[RS-DDH] trigonal NaInTiF6 in P312, neutral F vacancy, 27-atom cell: calculated energy of the lowest unoccupied state relative to the highest occupied state = 3.171 eV, total spin magnetic moment of the cell = 1 μ_B, largest atomic spin magnetic moment = 0.740 μ_B
[DFT-r2SCAN] orthorhombic Li2RuSnO6 (100) surface in Pnn2, 4.9 Å film: calculated lowest direct bandgap = 0.743 eV
[DFT-PBEsol] orthorhombic ordered Sn0.6Si0.4 in Imma: transverse wave speed c_T in a polycrystalline solid = 2.474 km s⁻¹, elastic Debye temperature θ_D = 269.3 K
[DFT-r2SCAN] triclinic HgZn5Se6 in P1, neutral Se vacancy (site 3 of 6), 24-atom cell, from the pure elements: E_f = 1.72 eV
[WC] monoclinic CuInSTe (010) surface in Cc, 4.1 Å film: electron affinity = 3.63 eV
[PET-OMAD-S (machine-learned potential)] triclinic HfZr4N (110) surface in P-1, 3.7 Å film: surface energy γ = 1.84 J/m^2
[DFT-r2SCAN] Sr6RhGa2 in P31m, Pb substituting for Ga, 1 in 6: substitution energy = -0.96 eV
[DFT-HSE06] orthorhombic ScIrGa2 (110) surface in Cmcm, 11.5 Å film: work function φ = 3.56 eV
[DFT-PBEsol] cubic Ti6ZnSn in Pm-3, neutral Sn vacancy, 32-atom cell, from the pure elements: E_f = 3.74 eV
[DFT-r2SCAN] monoclinic ZrFe4Al8 in C2/m, neutral Al vacancy (12-fold site), 26-atom cell: density of states within about 0.4 eV of the Fermi energy = 0.514 states/eV per atom, spin polarization ratio near the Fermi energy = -32.90 %, total spin magnetic moment of the cell = 13.57 μ_B, largest atomic spin magnetic moment = 2.069 μ_B
[DFT-PBEsol] tetragonal V2RhGa in I4/mmm: lowest optical phonon frequency at Γ (imaginary shown as negative) = 154.8 1/cm
[DFT-PBEsol] hexagonal La6ZnBi2 in P-62m: cell volume per atom = 31.4 Å^3/atom
[DFT-r2SCAN] tetragonal CaNi2Cu4 in I4/mmm: density of states within about 0.4 eV of the Fermi energy = 0.632 states/eV per atom
[WC] orthorhombic TiWB2 (110) surface in Amm2, 6.6 Å film: density of states within about 0.2 eV of the Fermi energy = 0.432 states/eV per atom
[r2SCAN+rVV10] tetragonal CrPd2Au in P4/mmm, Ni-for-Cr substitution, 1 in 8: total spin magnetic moment of the cell = 27.02 μ_B, largest atomic spin magnetic moment = 3.663 μ_B
[SCAN+rVV10] orthorhombic LaPt2Ge in Cmcm (remark: doubtful: it includes the strain energy of another functional's geometry): E_form = -1.21 eV/atom
[DFT-HSE06] orthorhombic TaW3 (100) surface in Immm, 9.5 Å film: work function φ = 4.18 eV
[optB88-vdW] Ca5Mg4Y in P4/mmm, (101) surface, 15.2 Å film: density of states within about 0.2 eV of the Fermi energy = 1.171 states/eV per atom
[DFT-HSE06] tetragonal NaMg2AlSe4 (100) surface in I-42m, 6.3 Å film: electron affinity = 3.55 eV
[DFT (LDA)] tetragonal NaAgF4 in I4/mcm, neutral antisite Na on the Ag sublattice, 24-atom cell, from the pure elements (remark: doubtful: the cell, or its vacuum, may be too small for this result): E_f = -0.04 eV
[HSEsol] Fe4PtNi, film with its surfaces parallel to the (110) planes, about 8 Å thick (on the ordered crystal's own axes), with Co for the outermost Fe: calculated VBM–CBM gap = 0.00 eV
[BEEF-vdW] CsCl-type IrAl, As-for-Ir substitution, 1 in 16: substitution energy = 3.59 eV
[vdW-DF-cx] rhombohedral Ti3VTe8 in R-3m (remark: doubtful: it includes the strain energy of another functional's geometry): E_form = -0.60 eV/atom
[vdW-DF-cx] monoclinic CrIrNi (010) surface in P2_1/m, 10.4 Å film: density of states within about 0.2 eV of the Fermi energy = 0.983 states/eV per atom
[DFT-r2SCAN] orthorhombic BaPtAl2 (001) surface in Cmcm, 7.3 Å film (remark: doubtful): density of states within about 0.2 eV of the Fermi energy = 0.680 states/eV per atom
[DFT-HSE06] tetragonal La2Sc2Bi2P (100) surface in I4/mmm, 7.3 Å film (remark: doubtful: it includes the strain energy of another functional's geometry): surface energy γ = 0.82 J/m^2
[HSE12] rhombohedral Li2CaAg2P2 (10-11) surface in R-3m, 7.3 Å film (remark: doubtful: this k-mesh is coarse for a metal): electron affinity = 2.57 eV
[DFT (LDA)] cubic ordered Mg2Si0.25Ge0.75 in Pm-3m, Bi-for-Ge substitution, 1 in 6: calculated energy of the lowest unoccupied state relative to the highest occupied state = 0.000 eV
[DFT-r2SCAN] PtAu2Cu3 in C2/m, neutral Cu-on-Pt antisite, 36-atom cell, from the pure elements: E_f = 0.43 eV
[rev-vdW-DF2] Hf2TiTe6, 2D form (remark: doubtful): density of states within about 0.4 eV of the Fermi energy = 0.330 states/eV per atom
[DFT-PBEsol] monoclinic PbTiO3 (010) surface in C2/m, 7.6 Å film: surface energy γ = 0.52 J/m^2
[DFT-r2SCAN] Mg4Au2Ag3 in P-3m1, neutral Au vacancy, 36-atom cell (remark: doubtful: the result may have an error that comes from the set-up or the analysis): average displacement of first-nearest-neighbor atoms away from the defect site = -0.024 Å